According to HSE06, N_O-H complex near the a-Al<sub>2</sub>O<sub>3</sub>/a-InGaZnO<sub>4</sub> interface (2.7 Å into the amorphous InGaZnO4 from interface 2) (remark: one site in one model; one charge is only metastable; the glass itself may hold the carrier; includes a wider rearrangement of the stack; an unsure charge correction; its depth differs with its charge; this method missed its lab check) has a +2/+1 trap level above the valence band edge of amorphous InGaZnO<sub>4</sub> of 2.86 eV. According to r2SCAN, an O vacancy with added S near the interface of amorphous SiO2 on amorphous InGaZnO4 (model 2) (6.6 Å into the amorphous InGaZnO4 from interface 1) (remark: one site in one model; the glass itself may hold the carrier; the same calculation in HSE06 missed its lab check) has a +2/0 trap level above the valence band edge of amorphous InGaZnO<sub>4</sub> of 0.56 eV.